Computed values

BaSrAl4O8 [P1]
functional: MACE-MPA-0 (machine-learned potential)
formation energy from the elements: -3.20 eV per atom

Ba2ZrPbO6 [Fm-3m]
functional: RPA@r2SCAN
formation energy from the elements: -2.77 eV per atom

TaRuC [P-62m]
functional: r²SCAN
formation energy from the elements: 0.01 eV per atom

Zr2TaMo3 [P2/m]
functional: r²SCAN
formation energy from the elements: 0.08 eV per atom

ScTiRe4 [F-43m]
functional: r2SCAN+rVV10
formation energy from the elements: -0.25 eV per atom

La2AlCd [P4/mmm]
functional: GGA-PBEsol
formation energy from the elements: -0.33 eV per atom

Be2Sn2P3As [C2]
functional: HSE06
formation energy from the elements: -0.28 eV per atom

TlGa4AlSb6 [P3m1]
functional: r²SCAN
formation energy from the elements: -0.16 eV per atom

Mg3ZnSn2O8 [R-3m]
functional: BLYP
remark: doubtful: it includes the strain energy of another functional's geometry
formation energy from the elements: -2.14 eV per atom

Sc3Pt2 [P-3m1]
functional: rev-vdW-DF2
formation energy from the elements: -1.06 eV per atom

ordered Mg0.25Cd0.75O [Cmmm]
functional: HSE06
formation energy from the elements: -1.42 eV per atom

ZrGa2 [P6/mmm]
functional: rSCAN
formation energy from the elements: -0.58 eV per atom

TaNbCu3In3 [P4mm]
functional: LDA
formation energy from the elements: 0.17 eV per atom

Hf4N4SO [Cmmm]
functional: WC
remark: doubtful: it includes the strain energy of another functional's geometry
formation energy from the elements: -1.93 eV per atom

InAl2Ga2As5 [Imm2]
functional: r²SCAN
formation energy from the elements: -0.51 eV per atom

InGaBAs3 [Cm]
functional: GGA-PBEsol
formation energy from the elements: -0.04 eV per atom